Calculated properties

When an O atom (bonded to 1 In and 3 Zn; 3.17 Å from the defect) at an O vacancy (charge +2; the missing O was bonded to 2 Ga and 1 Zn; nearest metals Ga at 2.3 Å, Zn at 2.4 Å, Ga at 2.4 Å, Ga at 3.1 Å and In at 3.5 Å) in amorphous InGaZnO4 is calculated with HSE06 on r²SCAN geometries (remark: such values missed their lab check; a learned potential made the glass; the sign means little, as η is near 1), the nuclear quadrupole coupling constant C_Q of ¹⁷O is 2.76 MHz.